First-principles data

tetragonal InMg2PtSr (space group I4mm), (100) slab, 13.1 Å thick film by hybrid DFT (HSE06) => work function 3.25 eV
TiNb2Mo4Ag (space group C2/m) by PET-OMat-S (machine-learned potential) => volume 16.6 Å³ per atom
monoclinic AlGaInN3 (space group Cc) by hybrid DFT (HSE06) => calculated widest gap near the Fermi level 2.892 eV, calculated gap between filled and empty levels 2.892 eV
CoPO4 (space group Pnma), As substituting for P, 12.5% As by mBEEF (remark: not the ground state; doubtful: the moment doesn't fit the electron count, so bands are partly filled on this k-mesh) => net spin moment of the cell 29.15 μB, largest spin moment on one atom 3.051 μB
triclinic Co2FeNiPd (space group P-1) by DFT-PBEsol => mean distance from Pd to its 12 nearest neighbours 2.566 Å
La4Cu2O (space group I4/mmm), (100) surface, 9.8 Å film by r2SCAN+rVV10 => work function 2.54 eV
tetragonal Ag4MgPd5 (space group P4/mmm), (101) slab, 12.3 Å thick film by hybrid DFT (HSE06) => calculated band gap 0.00 eV
monoclinic Ga2InS2Se (space group Cm) by r2SCAN+D3(BJ) => energy of formation -0.69 eV per atom
cubic Mg2ScZn (space group F-43m), neutral missing magnesium atom (next to 4 Mg and 4 Zn), 32-atom supercell, elemental reference states by MACE-MPA-0 (machine-learned potential) => defect formation energy 1.00 eV
hexagonal CuIn6Sb2 (space group P-62m), (10-10) slab, 20.4 Å thick film by DFT-PBEsol (remark: doubtful) => density of states within about 0.2 eV of the Fermi level 0.438 states/eV per atom
CuTa2O6 (space group Imm2), (100) surface, 11.3 Å film by r2SCAN+D3(BJ)-ATM => electron affinity 6.00 eV
tetragonal CrMnTiV (space group P4mm), (110) slab, 6.1 Å thick film by DFT (r2SCAN) (remark: doubtful: the cells may be in different spin or electronic states, so their differences needn't come from the stated change) => distance between the film's outermost nuclei 4.437 Å, shortest distance between two atoms 2.486 Å
orthorhombic MgY2 (space group Cmcm) by DFT (LDA) (remark: doubtful: it includes the strain energy of another functional's geometry) => energy of formation -0.04 eV per atom
monoclinic NbPtSe8Sn2 (space group P2/m) by DFT (LDA) => density of states within about 0.4 eV of the Fermi level 0.368 states/eV per atom
trigonal Ag2La2SiSn (space group P3m1) by DFT-PBEsol => lattice constant a 4.636 Å, lattice constant c 7.757 Å, density 7.364 g/cm³, mean distance to the nearest neighbour 2.864 Å, shortest distance between two atoms 2.712 Å
stannite copper cadmium tin sulfide (space group I-42m), germanium substituting for cadmium, site fraction 1/4 by DFT-PBEsol => reflectance at 589 nm 27.02 %, refractive index at 589 nm 2.930, extinction coefficient at 589 nm 0.783, refractive index at 193 nm 2.007, extinction coefficient at 193 nm 1.868
trigonal Ge12NbSc19 (space group P312) by DFT (r2SCAN) (remark: doubtful: the average over energy may be far from the value at the Fermi level itself, and can even change the other way) => density of states within about 0.4 eV of the Fermi level 0.616 states/eV per atom
fluorite-type barium fluoride, (110) slab, 10.9 Å thick film by DFT (r2SCAN) => surface energy 0.50 J/m² [experimental value: BaF2 (Fm-3m): surface energy 0.28 J/m² (experimental)]
monoclinic Pt3S5Se5Ti2 (space group Cm), two-dimensional structure, 1L by rVV10 => calculated smallest direct gap 0.767 eV
CdHgSe2 (space group Cm) by hybrid DFT (HSE06) => calculated band gap 0.63 eV
tetragonal Ta4TiW5 (space group P4/mmm), (110) slab, 9.0 Å thick film by r2SCAN+SOC => density of states within about 0.2 eV of the Fermi level 0.914 states/eV per atom
tetragonal AgAuScY (space group P4mm), (110) slab, 4.9 Å thick film by hybrid DFT (HSE06) => density of states within about 0.2 eV of the Fermi level 0.573 states/eV per atom
MoNbSe4, neutral missing niobium atom in a sheet, supercell size: 36 atoms by DFT-PBEsol => work function 5.37 eV
rhombohedral CsORb (space group R3m) by DFT-PBEsol => shear modulus (Hill average) 3.35 GPa, Young's modulus (Hill average) 8.38 GPa, elastic constant C11 23.34 GPa, elastic constant C12 6.16 GPa, elastic constant C13 2.27 GPa